Computed values

Formula  Symmetry  System  Theory  Remark  Result  measured
TaFe2As3  C2/m  -  r2SCAN+rVV10  -  net magnetization 0.85 μB per atom  -
FeY4As4O  I4mm  -  r2SCAN+rVV10  -  volume 21.3 Å³ per atom  -
Ga3MoZr  Cc  without spin polarization  r²SCAN  -  E_form -0.33 eV/atom  -
PdGeS3  Pnnm  -  HSE  -  theoretical smallest valence-to-conduction band separation at the same k-point 2.44 eV  -
V4Ti4Sr7NaN16  Cm  without spin polarization  r²SCAN  -  E_form -1.39 eV/atom  -
Cu3BiO4  I4/mmm  -  r2SCAN+rVV10  -  E_form -0.79 eV/atom  -
In2GdO4  Cm  -  PET-OMat, harmonic, on a structure that the potential relaxed and DFT didn't  -  minimum optical mode frequency at Γ from a machine-learning force field (MLFF, imaginary modes negative) 27 1/cm; MLIP highest zone-center phonon frequency without the non-analytical correction 597 1/cm; lowest vibrational wavenumber among modes that double the unit cell (machine-learned force field, negative when imaginary) 13 1/cm; most negative phonon frequency (MLIP, 0 if no imaginary modes) 0 1/cm; upper limit of the phonon spectrum predicted by an ML potential 597 1/cm; average phonon frequency from a machine-learning interatomic potential 272 1/cm  -
SbO2F  P21/c  -  r²SCAN  -  shear modulus 33 GPa; Young's modulus 82 GPa  -
CoZnO2  P3m1  -  r2SCAN+U  -  net magnetization 0.00 μB per atom  -
TiPt2Ge  Cmcm  -  r²SCAN  -  net magnetization 0.00 μB per atom  -
K2Ti5Se8  P2/m  double counting: fixed, bands: r2scan, kelvin: 600  r2SCAN+DMFT at 600 K with a fixed double counting  -  percentage of magnetic-ion-derived states at the poorer edge of the DMFT gap Eg, reported as 0 if Eg is zero or set by a wide band 0.00 %  -
MgAg2O2  P21212  -  r²SCAN  -  E_form -1.19 eV/atom  -
AuHgTe2  R-3m  -  r²SCAN  -  mass per unit volume 10.37 g/cm³; formation energy with respect to competing phases 116 meV per atom; cohesive energy per atom 2.15 eV/atom; N(EF) 0.53 per eV per atom  -
DyK3F6  R3m  -  HSE  4f levels left out  theoretical Eg 5.91 eV  -
zinc pyrovanadate  P-1  -  HSE  -  theoretical Eg 4.17 eV  -
FeBi2Te5  P2/m  -  r2SCAN+rVV10  -  maximum on-site magnetic moment 3.02 μ_B; μ0M 0.00 T; absolute DOS spin polarization at EF 25 %; E(lowest non-FM order) − E(FM) -62 meV per magnetic atom  -
BaCo8RuSi4  I4/mcm  double counting: fixed, bands: pbesol, kelvin: 600  PBEsol+DMFT at 600 K with a fixed double counting, paramagnetic  -  paramagnetic DMFT band gap 0.0 eV; DMFT mass enhancement 1.77; Sommerfeld coefficient γ per formula unit from DMFT 104.0 mJ/(mol K²); largest long-lived local moment along one axis in paramagnetic DMFT 0.56 μ_B; max. local √⟨m_z²⟩ (DMFT) 1.52 μ_B  -
Al3NiGe3  P4/nmm  -  r²SCAN  -  E_form -0.03 eV/atom  -
Be3WN4  Pmn21  -  HSE  -  theoretical Eg 4.11 eV  -
Cu3TiSi3  Amm2  -  r²SCAN  -  E_form -0.24 eV/atom  -
Al3Ni4Mn2  I4/mmm  -  r²SCAN  -  E_form -0.50 eV/atom  -
ZrBeMgSiN4  Pc  -  HSE  -  theoretical smallest valence-to-conduction band separation at the same k-point 4.66 eV; theoretical band-gap energy (incl. SOC) 4.15 eV  -
TiV2O4  P63mc  -  r2SCAN+U  -  maximum on-site magnetic moment 2.19 μ_B; μ0M 0.00 T; E(lowest non-FM order) − E(FM) -136 meV per magnetic atom  -
NaSb  P21/c  -  HSE  -  theoretical Eg 0.90 eV  band gap = 0.82 eV
SnNiY2Se6  P21/m  -  r2SCAN+rVV10  -  maximum on-site magnetic moment 1.30 μ_B; μ0M 0.00 T; E(lowest non-FM order) − E(FM) -82.8 meV per magnetic atom  -
Mn2V3Si3  P63/mcm  -  r²SCAN  -  net magnetization 0.00 μB per atom  -
Co2Ge3S8  P-4  -  r²SCAN  -  mass per unit volume 3.51 g/cm³; formation energy with respect to competing phases 24 meV per atom; cohesive energy per atom 3.86 eV/atom  -
Pd3CoGe4  Pm  -  r²SCAN  -  E_form -0.32 eV/atom  -
Au3YS3  Fddd  -  r2SCAN+rVV10  -  net magnetization 0.00 μB per atom  -
BeGeW2Te6  Cm  -  r2SCAN+rVV10  -  volume 25.8 Å³ per atom  -
Ir2ScAgO6  P-1  -  r²SCAN  -  E_form -1.49 eV/atom  -
W4Si3  P4/nmm  -  r²SCAN  -  E_form -0.08 eV/atom  -